Q: What does SevenNet-l3i5 (machine-learned potential) give for K₂CdSnS₄ in C2 (+1.6% [010] uniaxial strain)?
A: The volume is 30.1 Å³ per atom.

Task: estimate the PET-MAD-S 1.6 (machine-learned potential) result for Pb2F2ClBr in P4mm.
Answer: formation energy -2.00 eV per atom

Task: estimate the r²SCAN result for NbNiCuAl in F-43m (on the lattice of ZrNiCuAl) (remark: doubtful: differences from other cells or methods may come from unequal k-meshes, smearings or other settings; without LO-TO splitting).
Answer: highest zone-center phonon frequency 255 cm⁻¹

Q: What does PBEsol give for TaZnPtNi in I4̄m2?
A: The resistivity times mean free path, ρλ (mean over directions) is 14.07 10⁻¹⁶ Ω m², the resistivity times mean free path, ρλ (in the basal plane) is 10.32 10⁻¹⁶ Ω m², the resistivity times mean free path, ρλ (along c) is 51.36 10⁻¹⁶ Ω m² and the Poisson's ratio (Hill average) is 0.406.

Q: What does PBEsol give for CsLiZnF₆ in P312 (strained +4.5% in shear between [112̄0] and [11̄00])?
A: The lowest optical phonon at the zone centre (negative if imaginary) is 59.72 cm⁻¹.

Task: estimate the PBEsol+DMFT result for NiCuTe in F4̄3m ((001) in-plane biaxial strain of -2%).
Answer: largest lasting moment of a d shell in the paramagnet 0.066 μB, largest instantaneous moment of a d shell 0.926 μB and mass enhancement of the quasiparticles 1.202

Task: estimate the rVV10 result for WReS₃Te in P3m1 (strained +1.12% in shear between [0001] and [11̄00]).
Answer: density of states within about 0.2 eV of the Fermi level 0.395 states/eV per atom, energy relative to the unstrained cell 0.089 meV/atom and shear stress 0.128 GPa

Q: What does HSE06 give for ordered Ga₀.₃₇₅Al₀.₆₂₅ in Cmmm (remark: doubtful: it relaxed to a cell whose proportions differ from the given one's by over 8%)?
A: The bulk modulus is 68 GPa.

Task: estimate the HSE06 result for NbV4W in F-43m.
Answer: computed band gap 0.00 eV

Q: What does SevenNet-0 (machine-learned potential) give for CaMgPt₂Al in I4̄m2?
A: The lowest optical phonon at the zone centre (negative if imaginary) is 75.88 cm⁻¹.

Task: estimate the PBEsol result for Lu₂O₂Te in P3̄m1.
Answer: bulk modulus 113 GPa

Task: estimate the r2SCAN+D3(BJ)-ATM result for Au₃SF₂ in Immm.
Answer: density of states within about 0.2 eV of the Fermi level 0.220 states/eV per atom

Q: What does PET-OMAD-S (machine-learned potential) give for RbKCd2Sb2 in P-3m1?
A: The shear modulus (Hill average) is 15.35 GPa, the Young's modulus (Hill average) is 37.62 GPa, the elastic constant C11 is 73.75 GPa, the elastic constant C12 is 27.17 GPa, the elastic constant C13 is 6.79 GPa and the elastic constant C33 is 21.69 GPa.

Q: What does r²SCAN give for LaPt₂Al₃ in P6/mmm?
A: The resistivity times mean free path, ρλ (along c) is 12.97 10⁻¹⁶ Ω m².

Q: What does HISS give for Sn₂Ge₃C in P3m1 (remark: without LO-TO splitting)?
A: The highest zone-center phonon frequency is 641 cm⁻¹.

Q: What does HSE12 give for L12 FePt₃ in Pm3̄m (remark: not the ground state)?
A: The net magnetic moment is 1.36 μB per atom.
In the lab, FePt3 (disordered fcc, Fm-3m) shows a saturation moment per atom of 1 μB (disordered by cold working, low temperature).